DFT results

Q: What does r²SCAN give for an O atom (bonded to 1 In, 1 Ga and 2 Zn; 3.94 Å from the defect) at interstitial H (charge +1; as a hydroxyl; nearest metals Zn at 2.3 Å, Zn at 2.4 Å, Ga at 2.5 Å, Ga at 2.8 Å and In at 3.2 Å) in amorphous InGaZnO4 (cooled at 270 K/ps) (remark: such values missed their lab check; a learned potential made the glass)?
A: The quadrupole coupling C_Q of ¹⁷O is 3.76 MHz and the field-gradient asymmetry η is 0.62.

Task: estimate the HISS result for Be replacing C (Be_C) in 4H-silicon carbide in #186 (on the quasi-cubic site of C, net spin 3 μB at charge +1 and 2 μB at charge 0) (remark: one charge is never the lowest (negative U); the same atoms are lower as another defect; the spin is unsure).
Answer: mass-weighted displacement ΔQ between the charge states (+1/0) 0.97 amu^½ Å and largest displacement of an atom between the charge states (+1/0) 0.11 Å

Task: estimate the one-shot HSE06 on r²SCAN+rVV10 orbitals and geometries result for an isolated GaN(11-20) slab of 10 cation planes built from the P6_3mc wurtzite phase (with 3 H2O taken up on each face per 29 Å² cell) (remark: this method missed its lab check; some molecules are loosely bound and turn easily; sensitive to the arrangement of H; the k-mesh can miss a band edge).
Answer: ionisation energy (from the bulk band edge, face with the higher vacuum level) 6.42 eV and ionisation energy (from the bulk band edge, face with the lower vacuum level) 6.32 eV

Task: estimate the r²SCAN with a full core hole result for an O atom (neighbours Zn at 1.96 Å (which has 4 O), In at 2.03 Å (5 O), In at 2.13 Å (5 O); 2.53 Å from the defect) at an O vacancy (charge +2; the missing O was bonded to 4 In; nearest metals In at 2.1 Å, In at 2.3 Å, In at 2.6 Å, In at 2.7 Å and Zn at 3.0 Å) in amorphous InZnO_x (In/Zn = 1/1) (1 eV broadening, energy scale calibrated to ZnO's measured peak) (remark: such values missed their lab check; a learned potential made the glass; includes a lasting rearrangement of the glass).
Answer: onset of the O K-edge absorption (where the cross-section reaches 0.25 Mb) 530.81 eV, centroid of the O K-edge absorption (over 528 to 548 eV) 538.27 eV, peak energy of the O K-edge absorption (1st of 3 peaks) 532.2 eV, peak energy of the O K-edge absorption (2nd of 3 peaks) 536.4 eV and peak energy of the O K-edge absorption (3rd of 3 peaks) 539.9 eV

Task: estimate the a mean-field microkinetic model on optB88-vdW//rev-vdW-DF2 (worse than guessing on published processes) result for IrSi growth on Si-terminated IrSi(011) (unit cell with b < a < c) by thermal ALD with IrF6 dosed first and SiH3Cl second (doses: 10 Pa for 2 s then 100 Pa for 10 s, with 5 s purges) (remark: this model missed its lab check; some by-products' volatility is assumed; saturation is unsure, as dense layers rebuild the surface; no growth of IrSi; that may be false, as this functional puts deposition too far uphill).
Answer: net Ir growth per cycle (100 °C) 0.00 atoms/nm² and net Si growth per cycle (100 °C) 0.00 atoms/nm²

Task: estimate the ωB97X-D3(BJ) result for gaseous MoI4 (name: molybdenum tetraiodide).
Answer: Mo-I distance (center to ligand) 2.532 Å and I-Mo-I angle 109 degrees

Q: What does B2GP-PLYP-D3(BJ)//ωB97X-D3(BJ) give for O⁻ formation from gaseous MoO2F2 by electron-induced ion-pair dissociation, leaving MoOF2⁺ (remark: not checked against measurements)?
A: The thermochemical threshold energy at 0 K is 14.66 eV.

Q: What does r²SCAN give for a Zn atom (bonded to 4 O; 3.27 Å from the defect) at an O vacancy holding one H (charge +1; as H on metal; the missing O was bonded to 2 Ga and 1 Zn; nearest metals Ga at 1.7 Å, Zn at 2.9 Å, Ga at 3.0 Å, Zn at 3.4 Å and Zn at 3.4 Å) in amorphous GaZnO_x (Ga/Zn = 1/2) (remark: not checked against measurements; a learned potential made the glass; without the cell's charged background, about 0.2 eV higher per unit of positive charge; with the core hole its sign may differ)?
A: The initial-state Zn 1s binding-energy shift (relative to its element's mean in the defect-free film) is 0.02 eV and the initial-state Zn 1s binding-energy shift (relative to the same atom without the defect) is -0.04 eV.

Task: estimate the ωB97X-D3(BJ) result for gaseous TeH(SMe)⁺ (doublet, cation of: hydrido(methanethiolato)tellurium).
Answer: zero-point energy 1.263 eV, lowest harmonic wavenumber 107 cm-1 and highest harmonic wavenumber 3198 cm-1

Task: estimate the harmonic transition-state theory on r²SCAN+rVV10//rev-vdW-DF2 result for the reaction RhCl(CO)2* + Si* → Rh(CO)2* + SiCl* on Si-terminated MnP-type RhSi(011) (axes b < a < c) (remark: the same calculation in rev-vdW-DF2 missed its lab check on barriers).
Answer: log10 of the forward rate constant in s⁻¹ (200 °C, per site at unit coverages) 4.0, log10 of the forward rate constant in s⁻¹ (300 °C, per site at unit coverages) 5.7, log10 of the forward rate constant in s⁻¹ (400 °C, per site at unit coverages) 6.9 and log10 of the backward rate constant in s⁻¹ (300 °C, per site at unit coverages) 2.0

Task: estimate the PBE0-D3(BJ)//ωB97X-D3(BJ) result for the gas-phase dissociative electron attachment e⁻ + BCl2(NMe2) → BCl(NMe2) + Cl⁻ (remark: not checked against measurements).
Answer: thermochemical threshold energy at 0 K 1.55 eV

Task: estimate the r²SCAN+rVV10 result for MgO:Be (rock salt, 1 Be_Mg in 16 f.u.) ((001) film clamped to the lattice of NbN, space group Cm) (remark: not checked against measurements).
Answer: share of O in the valence band edge 0.98, share of O in the conduction band edge 0.50, share of Mg in the conduction band edge 0.45 and share of Be in the conduction band edge 0.05